* GeSi3 (P-4m2), Zn on Ge's site, an ordered alloy, with the pure elements as reservoirs: rev-vdW-DF2 with HSE06 band edges (remark: not checked against measurements) ΔHf (EF = E_VBM + Eg/2) 1.76 eV, thermodynamically stable charge state at EF = E_VBM + Eg/2 -2 e
* paratellurite (TeO2), Na_Te center, each chemical potential set to the energy per atom of the pure element: r2SCAN with HSE06 band edges (remark: not checked against measurements) ΔHf (EF = E_VBM + Eg/2) -0.48 eV, thermodynamically stable charge state at EF = E_VBM + Eg/2 -3 e
* monoclinic ZrO2 (P21/c), Zn on Zr's site, with the pure elements as reservoirs: r2SCAN with HSE06 band edges (remark: not checked against measurements) ΔHf (EF = E_VBM + Eg/2) 7.83 eV, thermodynamically stable charge state at EF = E_VBM + Eg/2 -2 e
* cristobalite-like GeSe2 (#122), P_Se center, each chemical potential set to the energy per atom of the pure element: HSE06 (remark: not checked against measurements) ΔHf (EF = E_VBM + Eg/2) 1.51 eV, thermodynamically stable charge state at EF = E_VBM + Eg/2 -1 e, defect formation energy ΔHD,q (q = +1, EF = EV) 1.00 eV, defect formation energy ΔHD,q (q = 0, EF = EV) 1.58 eV, defect formation energy ΔHD,q (q = -1, EF = EV) 2.75 eV